{"formula": "gaseous AlCCl2H3O in the saturated vapor over solid Al3(OMe)3Cl6", "case": "crystal of discrete molecules packed in P21/c, 4 f.u. in the primitive cell", "xc": "r2SCAN+rVV10//rev-vdW-DF2", "remark": "the same calculation in rev-vdW-DF2 missed its lab check on differences between like compounds; melting and decomposition are ignored", "mole fraction at T(P_vap = 1 Torr)": 2e-13}
{"formula": "isolated Co atom on defective free-standing ML GaS (one V_S, upper face)", "xc": "r2SCAN+rVV10", "remark": "this method missed its lab check", "maximum binding energy over all sites, relative to the free atom (positive = bound) [eV]": 4.94, "energy of the transition state for crossing the sheet, with the free atom as zero [eV]": -1.81, "most favourable site energy per Co atom relative to bulk Co [eV]": -0.04, "energy of the penetration transition state referenced to bulk Co [eV]": 3.09, "most favorable site energy, adatom on the perfect sheet as reference [eV]": -3.13, "transition-state energy for passing through the sheet, relative to an adatom on the pristine sheet [eV]": 0.00}
{"formula": "loss of one I atom from adsorbed SiFI to the Co/Si-terminated CoSi(100) surface, leaving SiF* and I*", "xc": "optB88-vdW//rev-vdW-DF2", "remark": "the same calculation in rev-vdW-DF2 missed its lab check; the top lies below the separated reactants or products", "activation energy from the adsorbed reactant [eV]": 0.21}
{"formula": "the aqueous conversion of [Ru(C2H4N4)(H2O)5]³⁺ (octahedral, doublet, ligand bound by 1 ring N, protonated at ring N) to [Ru(C2H5N4)(OH)(H2O)4]³⁺ (octahedral, doublet, ligand bound by 1 ring N, protonated at ring N ×2)", "case": "balanced by liquid water; ligand, in any protonation state: 3-amino-1,2,4-triazole", "xc": "LC-ωPBE-D3(BJ)/SMD//B3LYP-D4 with no outer waters", "remark": "not checked against measurements", "ΔG° at 25 °C [kJ mol⁻¹]": -1.1}
{"formula": "wurtzite GaN with Ge on 6.25% of the cation sites and compensating vacancies on 2.08% of the cation sites", "case": "stress-free, one quasi-random Ga44Ge3N48 cell", "xc": "r2SCAN+rVV10", "average QTAIM atomic charge of Ga [e]": 1.67, "average QTAIM atomic charge of Ge [e]": 2.08, "average QTAIM atomic charge of N [e]": -1.66}
{"formula": "aluminum nitride (AlN)", "sg": "P63mc", "case": "ordered alloy with Ga substituting for 1 of 6 Al atoms, hexagonal wurtzite, P31m-symmetric Al5GaN6 cell with no net charge, stretched along [0001], free of lateral and shear stress", "xc": "r²SCAN", "min. Ga-N distance at max. stress (neighbors defined at zero strain) [Å]": 1.95, "max. Ga-N interatomic distance at max. stress (zero-strain neighbor list) [Å]": 2.33, "min. Al-N distance at max. stress (neighbors defined at zero strain) [Å]": 1.88, "max. Al-N interatomic distance at max. stress (zero-strain neighbor list) [Å]": 2.17}
{"formula": "dissociation of adsorbed SiH3OC(CF3)(CHC(CF3)(O)) into adsorbed SiH2OC(CF3)(CHC(CF3)(O)) and an adsorbed H atom on the (211) surface of Ir", "xc": "optB88-vdW//rev-vdW-DF2", "remark": "not checked against measurements; a pose with a barely broken bond is lower", "surface reaction energy ΔE, each adsorbate in its own cell [eV]": -1.64}
{"formula": "Al(N(CH3)2)(CH3)2 adsorbed on Mo(110)", "xc": "optB88-vdW//rev-vdW-DF2", "remark": "the same calculation in rev-vdW-DF2 missed its lab check on binding energies; some starts fell apart, so it may be short-lived", "harmonic Gibbs free energy of adsorption at 10 Pa and 200 °C [eV]": -0.97, "harmonic Gibbs free energy of adsorption at 10 Pa and 300 °C [eV]": -0.66, "harmonic Gibbs free energy of adsorption at 10 Pa and 400 °C [eV]": -0.36}